Simulation summary

Q: What does r2SCAN-D4/SMD//B3LYP-D4 give for water-induced Si–Ge bond scission in aqueous Si(OH)<sub>3</sub>-Ge(SiH<sub>3</sub>)<sub>3</sub> (a molecular model of SiGe) (associative route in pure H₂O, 3 explicit waters in addition to the reactants) (remark: this method missed its lab check)?
A: The ΔG(separated reactants → reactant complex) at 25 °C is -0.8 kJ mol⁻¹, the Gibbs free energy of the first intermediate (adduct) relative to the separated reactants at 25 °C is 54.3 kJ mol⁻¹, the ΔG<sub>TS2</sub> (Si-Ge breaking + H transfer, T = 25 °C, relative to the free reactants) is 48.2 kJ mol⁻¹, the ΔG(separated reactants → Int2) at 25 °C, with the bond cleaved and a new substituent on the central atom is 18.8 kJ mol⁻¹ and the G<sub>rel</sub> of the product complex (25 °C, reference: infinitely separated reactants) is -67.5 kJ mol⁻¹.

Task: estimate the ωB97M-V/SMD//B3LYP-D4 result for water-induced Hf–O bond scission in aqueous Hf(OH)<sub>3</sub>-OHf(OH)<sub>3</sub> (a molecular model of HfO<sub>2</sub>) (hydrolysis route, +1 explicit H2O, neat water) (remark: this method missed its lab check; includes the metal's uptake of water; the metal may hold too few waters; forms with a further bridge, which can be much lower, were left out).
Answer: ΔG(separated reactants → reactant complex) at 25 °C -36.9 kJ mol⁻¹, G(TS) − ΣG(isolated reactants) for Hf–O bond cleavage at 25 °C 9.2 kJ mol⁻¹ and G<sub>rel</sub> of the product complex (25 °C, reference: infinitely separated reactants) 8.0 kJ mol⁻¹

Q: What does ωB97M-V/SMD//B3LYP-D4 give for the aqueous cleavage of the B-O bond of [BF3-OSiH3]⁻ (a cluster model of borosilicate glass) by acid hydrolysis with H3O⁺ (reactants plus 3 explicit H2O, etchant conc. 1 M, direct non-adduct route) (remark: this method missed its lab check)?
A: The ΔG(separated reactants → reactant complex) at 25 °C is 18.7 kJ mol⁻¹, the Gibbs free energy of the TS relative to separated reactants, B-O formation with B-O cleavage and H transfer, at 25 °C is 100.4 kJ mol⁻¹ and the G<sub>rel</sub> of the product complex (25 °C, reference: infinitely separated reactants) is 26.5 kJ mol⁻¹.

Q: What does ωB97M-V/SMD//B3LYP-D4 give for Ga–O bond cleavage by F⁻ in the gallium silicate cluster model Ga(OH)<sub>2</sub>(H<sub>2</sub>O)-OSi(OH)<sub>3</sub> in aqueous solution (1 M etchant, 3 more waters treated explicitly, bond from the metal to the incoming group forms first) (remark: this method missed its lab check; includes the metal's uptake of water; the metal may hold too few waters; forms with a further bridge, which can be much lower, were left out)?
A: The ΔG(separated reactants → reactant complex) at 25 °C is -15.0 kJ mol⁻¹, the Gibbs free energy of the intermediate (bond intact, new non-water ligand on the metal) relative to the separated reactants at 25 °C is -30.7 kJ mol⁻¹ and the ΔG<sub>TS2</sub> (Ga-O breaking + 2 H transfers, T = 25 °C, relative to the free reactants) is 23.5 kJ mol⁻¹.

Q: What does LC-ωPBE-D3(BJ)/SMD//B3LYP-D4 give for Ta–O bond cleavage in TaO(OH)<sub>2</sub>-OTaO(OH)<sub>2</sub> (a cluster model of Ta<sub>2</sub>O<sub>5</sub>) by HF<sub>2</sub>⁻ in aqueous solution (1 M etchant, 2 more waters treated explicitly, bond from the metal to the incoming group forms first) (remark: this method missed its lab check; includes the metal's uptake of water; the metal may hold too few waters; forms with a further bridge, which can be much lower, were left out)?
A: The ΔG(separated reactants → reactant complex) at 25 °C is -42.1 kJ mol⁻¹, the free energy of intermediate 1 (bond not yet cleaved, new ligand other than water bound to the metal) at 25 °C with respect to the separated reactants is -101.9 kJ mol⁻¹, the G<sub>rel</sub>(TS2) at 25 °C (Ta–F bond making, isolated reactants = 0) is -90.8 kJ mol⁻¹, the relative Gibbs energy ΔG of INT2 (bond uncleaved, incoming non-water group bound to the metal, 25 °C, separated reactants as zero) is -149.6 kJ mol⁻¹, the free energy of the third transition state (Ta-O bond breaking) with respect to the isolated reactants at 25 °C is -77.0 kJ mol⁻¹ and the G<sub>rel</sub> of the product complex (25 °C, reference: infinitely separated reactants) is -104.0 kJ mol⁻¹.

Q: What does ωB97M-V/SMD//B3LYP-D4 give for the HF-mediated scission of the Si–O bond of Si(CF<sub>3</sub>)(OH)<sub>2</sub>-OSiH<sub>3</sub>, a cluster model of a low-κ film or a silane monolayer, in water (with 3 extra explicit water molecules and 1 M etchant, via an associative route) (remark: this method missed its lab check)?
A: The ΔG(separated reactants → reactant complex) at 25 °C is 15.4 kJ mol⁻¹, the G(TS1) − ΣG(isolated reactants) at 25 °C (Si–F bond formation and 2 H transfers) is 29.2 kJ mol⁻¹, the Gibbs free energy of the first intermediate (adduct) relative to the separated reactants at 25 °C is 8.3 kJ mol⁻¹, the Gibbs free energy of the second intermediate (adduct) relative to the separated reactants at 25 °C is 27.2 kJ mol⁻¹ and the G<sub>rel</sub> of the product complex (25 °C, reference: infinitely separated reactants) is 18.3 kJ mol⁻¹.

Q: What does LC-ωPBE-D3(BJ)/SMD//B3LYP-D4 give for the aqueous cleavage of the Si-O bond of Si(CH3)(OH)2-OSiH3 (a cluster model of a low-k organosilicate) by water (helped by acetic acid) (with 3 extra explicit water molecules and 1 M etchant, via an associative route) (remark: this method missed its lab check)?
A: The ΔG(separated reactants → reactant complex) at 25 °C is 17.0 kJ mol⁻¹, the Gibbs free energy change for forming the intermediate adduct from the separated reactants at 25 °C is 71.2 kJ mol⁻¹, the ΔG<sub>TS2</sub> (Si-O breaking + 2 H transfers, T = 25 °C, relative to the free reactants) is 91.0 kJ mol⁻¹ and the G<sub>rel</sub> of the product complex (25 °C, reference: infinitely separated reactants) is 22.2 kJ mol⁻¹.

Task: estimate the LC-ωPBE-D3(BJ)/SMD//B3LYP-D4 result for H<sub>3</sub>O⁺-mediated Si–Ge bond hydrolysis in Si(OH)<sub>3</sub>–GeH<sub>3</sub> (SiGe cluster model) in aqueous solution (with 3 extra explicit water molecules and 1 M etchant, via an associative route) (remark: this method missed its lab check; probably too high, as the hydronium must stay beside the bond).
Answer: ΔG(separated reactants → reactant complex) at 25 °C 30.6 kJ mol⁻¹, G<sub>rel</sub> of the 1st TS (forming Si–O bond, 25 °C, zero at separated reactants) 84.4 kJ mol⁻¹, Gibbs free energy of the first intermediate (adduct) relative to the separated reactants at 25 °C 82.5 kJ mol⁻¹, ΔG<sub>TS2</sub> (Si-Ge breaking + H transfer, T = 25 °C, relative to the free reactants) 141.4 kJ mol⁻¹, ΔG(separated reactants → Int2) at 25 °C, with the bond cleaved and a new substituent on the central atom 127.9 kJ mol⁻¹ and G<sub>rel</sub> of the product complex (25 °C, reference: infinitely separated reactants) -43.4 kJ mol⁻¹

Q: What does r2SCAN-D4/SMD//B3LYP-D4 give for the aqueous cleavage of the Ti-N bond of Ti(NH2)3-NHTi(NH2)3 (a cluster model of a nitrogen-rich nitride of Ti) by HCl (3 further explicit waters, etchant at 1 mol/L, its parts already together, direct path with no adduct) (remark: this method missed its lab check; includes the metal's uptake of water; the metal may hold too few waters; forms with a further bridge, which can be much lower, were left out)?
A: The ΔG(separated reactants → reactant complex) at 25 °C is -423.9 kJ mol⁻¹, the G(TS) − ΣG(isolated reactants) for Ti–N bond cleavage at 25 °C is -359.2 kJ mol⁻¹ and the G<sub>rel</sub> of the product complex (25 °C, reference: infinitely separated reactants) is -410.2 kJ mol⁻¹.

Task: estimate the ωB97M-V/SMD//B3LYP-D4 result for aqueous-phase scission of the tantalum–oxygen bond in TaO(OH)<sub>2</sub>-OTaO(OH)<sub>2</sub> (a molecular model for Ta<sub>2</sub>O<sub>5</sub>) by the F⁻ ion (1 M etchant, 4 more waters treated explicitly, bond from the metal to the incoming group forms first) (remark: this method missed its lab check; includes the metal's uptake of water; the metal may hold too few waters; forms with a further bridge, which can be much lower, were left out).
Answer: ΔG(separated reactants → reactant complex) at 25 °C -92.8 kJ mol⁻¹, G<sub>rel</sub> of the 1st TS (forming Ta–F bond, 25 °C, zero at separated reactants) -64.7 kJ mol⁻¹, free energy of intermediate 1 (bond not yet cleaved, new ligand other than water bound to the metal) at 25 °C with respect to the separated reactants -129.1 kJ mol⁻¹, Gibbs free energy of TS2 (2 H transfers) relative to the separated reactants at 25 °C -75.1 kJ mol⁻¹, relative Gibbs energy ΔG of INT2 (bond uncleaved, incoming non-water group bound to the metal, 25 °C, separated reactants as zero) -116.5 kJ mol⁻¹ and free energy of the third transition state (Ta-O bond breaking) with respect to the isolated reactants at 25 °C -70.4 kJ mol⁻¹

Q: What does ωB97M-V/SMD//B3LYP-D4 give for the oxidation by aqueous ClO⁻ of the Si-Si bond at a (100)-like SiHF-Si edge site of the H-terminated Si10 cage model of silicon (with 3 extra water molecules treated explicitly, 1 mol L⁻¹ etchant, oxidation via a multistep mechanism) (remark: this method missed its lab check)?
A: The ΔG(separated reactants → reactant complex) at 25 °C is 27.0 kJ mol⁻¹, the G<sub>rel</sub> of the 1st TS (forming Si–O bond, 25 °C, zero at separated reactants) is 36.7 kJ mol⁻¹, the Gibbs free energy change for forming the intermediate adduct from the separated reactants at 25 °C is -10.3 kJ mol⁻¹, the Gibbs energy of the second transition state relative to the separated reactants (Si-O forms, Si-Si breaks and O-Cl breaks, 25 °C) is 21.3 kJ/mol and the G<sub>rel</sub> of the product complex (25 °C, reference: infinitely separated reactants) is -464.5 kJ mol⁻¹.

Q: What does PBE0-D3(BJ)/SMD//B3LYP-D4 give for H<sub>3</sub>O⁺-mediated Ge–Se bond hydrolysis in GeH<sub>2</sub>(OH)–SeGeH<sub>3</sub> (GeSe cluster model) in aqueous solution (with 3 extra explicit water molecules and 1 M etchant, via an associative route) (remark: this method missed its lab check; probably too high, as the hydronium must stay beside the bond)?
A: The ΔG(separated reactants → reactant complex) at 25 °C is 18.6 kJ mol⁻¹, the relative Gibbs energy of transition state 1 with respect to the separated reactants, 4 H transfers, at 25 °C is 97.4 kJ mol⁻¹, the relative Gibbs free energy of Int1 (bond unbroken, 25 °C, separated reactants = 0) is 92.3 kJ mol⁻¹, the Gibbs free energy of the second intermediate (adduct) relative to the separated reactants at 25 °C is 79.4 kJ mol⁻¹ and the G<sub>rel</sub> of the product complex (25 °C, reference: infinitely separated reactants) is 56.2 kJ mol⁻¹.

Q: What does LC-ωPBE-D3(BJ)/SMD//B3LYP-D4 give for the aqueous cleavage of the Si-Si bond of SiF-Si at a corner of a ten-atom cage cut from silicon and capped with H, as on a (111) face (a cluster model of silicon) by water (helped by H3PO4) (with 3 extra explicit water molecules and 1 M etchant, via an associative route) (remark: this method missed its lab check)?
A: The ΔG(separated reactants → reactant complex) at 25 °C is 24.5 kJ mol⁻¹, the G<sub>rel</sub> of the 1st TS (forming Si–O bond, 25 °C, zero at separated reactants) is 96.7 kJ mol⁻¹, the Gibbs free energy change for forming the intermediate adduct from the separated reactants at 25 °C is 78.2 kJ mol⁻¹, the Gibbs energy at 25 °C of the second activated complex (Si–Si bond scission and 2 hydrogen transfers) taking the separated reactants as zero is 119.5 kJ mol⁻¹ and the G<sub>rel</sub> of the product complex (25 °C, reference: infinitely separated reactants) is -43.2 kJ mol⁻¹.

Q: What does ωB97M-V/C-PCM//B3LYP-D4 give for the aqueous cleavage of the Ge-Si bond of GeH2F-SiH3 (a cluster model of SiGe) by HF (3 further explicit waters, etchant at 1 mol/L, direct path with no adduct) (remark: this method missed its lab check)?
A: The ΔG(separated reactants → reactant complex) at 25 °C is 21.7 kJ mol⁻¹, the Gibbs free energy of the transition state (Ge–F formation, Ge–Si cleavage, 3 H transfers) relative to the separated reactants at 25 °C is 174.3 kJ mol⁻¹ and the G<sub>rel</sub> of the product complex (25 °C, reference: infinitely separated reactants) is -2.8 kJ mol⁻¹.

Task: estimate the LC-ωPBE-D3(BJ)/SMD//B3LYP-D4 result for the aqueous cleavage of the Si-O bond of SiF-O at a corner of the prism Si6O9, on the edge between its two triangles, whose other corners bear H (a cluster model of SiO2) by water (helped by H3PO4) (with 3 extra explicit water molecules and 1 M etchant, via an associative route) (remark: this method missed its lab check).
Answer: ΔG(separated reactants → reactant complex) at 25 °C 27.3 kJ mol⁻¹, G<sub>rel</sub> of the 1st TS (forming Si–O bond, 25 °C, zero at separated reactants) 52.9 kJ mol⁻¹, Gibbs free energy of the first intermediate (adduct) relative to the separated reactants at 25 °C 43.3 kJ mol⁻¹, relative free energy of the second transition structure (H transfer) at 25 °C, with the sum of the isolated reactants set to zero 50.3 kJ mol⁻¹, Gibbs free energy of the second intermediate (adduct) relative to the separated reactants at 25 °C 40.3 kJ mol⁻¹ and G(TS3) − G(separated reactants) at 25 °C for Si–O bond breaking with 2 H transfers 62.6 kJ mol⁻¹

Q: What does r2SCAN-D4/SMD//B3LYP-D4 give for wet-etch cleavage of the Ge–O bond of Ge(GeH<sub>3</sub>)<sub>3</sub>–OGeH<sub>3</sub> (Ge native-oxide cluster model) by HCl(aq) (1 M pre-complexed etchant, +3 explicit H2O, associative route) (remark: this method missed its lab check)?
A: The ΔG(separated reactants → reactant complex) at 25 °C is 7.1 kJ mol⁻¹, the Gibbs free energy change for forming the intermediate adduct from the separated reactants at 25 °C is 3.9 kJ mol⁻¹ and the G<sub>rel</sub> of the product complex (25 °C, reference: infinitely separated reactants) is -0.7 kJ mol⁻¹.